At the r2SCAN level, an N dangling bond (backed by two Si) with S in place of the N near the interface of Si3N4 on Si(001) (0.4 Å into the amorphous Si3N4 from interface 1) (remark: one site in one model; the defect moves or rebonds away from this site; its depth differs with its charge; not checked against measurements) shows a passivation reaction energy (negative if exothermic) exchanging atoms with orthorhombic S8 and N2 molecules (Fermi level at mid-gap of Si) of 0.86 eV.